Simulation summary

Sc2FeZn4Ge2 in I4/mmm, no. 139, AFM stacking of FM (110) layers by DFT-PBEsol → DOS near EF (about ±0.4 eV) 0.544 states/eV per atom, largest atomic spin magnetic moment 1.934 Bohr magnetons
cubic YOH in F-43m by DFT-PBEsol → calculated band-gap energy 3.53 eV; vs lab value: YOH (fcc): optical gap 3.6 eV (film, direct allowed transitions, approximate value)
SrCuMnGe2 in F222, no. 22, F222 configuration by DFT-PBEsol (remark: not the ground state) → crystal density 6.358 g/cm^3, average nearest-neighbor distance 2.583 Å, unit-cell parameter a 5.901 Å, b-axis length 10.48 Å, lattice parameter c 17.80 Å
L10 AuCu, ε_biax = -1.5% in the (100) plane by r2SCAN+SOC → DOS near EF (about ±0.2 eV) 0.290 states/eV per atom, mean carrier speed at the Fermi energy 11.01 10⁵ m/s, E_strain 3.310 meV per atom, mean in-plane normal stress in the tension-positive convention -1.833 GPa